Simulation summary

YCoN [P42/mmc], (103) surface / r2SCAN meta-GGA / surface energy per unit area 1.8 J m⁻²
monoclinic Ag1 Cs1 In3 Rb1 Te6 [C2/c, #15] / HSE06 hybrid DFT / computed E_g (direct) 1.86 eV
zinc-blende MgSe [F-43m], (110) surface / r2SCAN+rVV10 / surface energy per unit area 0.6 J m⁻²
Li12Ca2La2Te3 [R-3m] / r2SCAN meta-GGA / energy width of the hyperbolic regime 0.00 eV / chroma C* 40 / lightness in CIE L*a*b* colour space 67 / CIELAB a* 7 / b* 40 / minimum plasma frequency over polarization directions 0.84 eV
monoclinic Ca1 O8 Ti1 V2 [P2_1/m, #11] / r2SCAN meta-GGA / ΔH_f -2.9 eV/atom
orthorhombic Bi3 Lu1 Sr3 [Pnma, #62] / AMSET without the carriers' screening of phonons (r2SCAN's bands fitted to HSE06's, with spin-orbit coupling) / Fröhlich scattering fraction for electrons in the impurity-free crystal at 600 K 94 % / thermoelectric power factor (PF) anisotropy ratio, best/worst axis, with electron doping optimised for the best axis (AMSET, T = 600 K) 3.7 / maximum n-type power factor along the best axis at 600 K (AMSET) 8.6 μW/(cm K²) / AMSET n-type conductivity at 600 K for n = 10¹⁹ cm⁻³ 15 S/cm / μ_e (n = 10¹⁹ cm⁻³, 600 K, AMSET) 9 cm² V⁻¹ s⁻¹
rhombohedral N5 Sc2 Ti1 Y1 Zr1 [R3m, #160], spin-orbit: if heavy / anisotropic Eliashberg theory in r2SCAN / anisotropic Eliashberg Tc with the r2SCAN functional (incl. SOC correction, if any) 2.6 K
rhombohedral Mg1 Se6 Sn1 Zr2 [R3, #146] / HSE06 hybrid DFT / computed E_g (direct) 1.41 eV